r²SCAN+rVV10 predicts that Bi2Ge3S3Te3 [R3m, #160] has an atomic volume of 26 Å³/atom.
MACE-MPA-0+D3(BJ) (machine-learned potential) predicts that La3AsS3 [P21/m, #11] (+1.6% uniaxial strain along [001], other dimensions held) has a total energy per atom referenced to zero strain of 2.165 meV/atom and a uniaxial stress σ (positive in tension) of 1.524 GPa.
DFT (PBEsol) predicts that TiCoCu [P4/nmm, #129] has a net magnetization of 0.2 μB per atom.
DFT (PBEsol) gives NiCr2TiO6 [R3] a polycrystalline shear modulus in the Voigt-Reuss-Hill approximation of 93.61 GPa, an E_VRH of 246.4 GPa, a C11 of 347.1 GPa, a C12 of 162.6 GPa, a C13 of 168.5 GPa and a C33 of 317.4 GPa.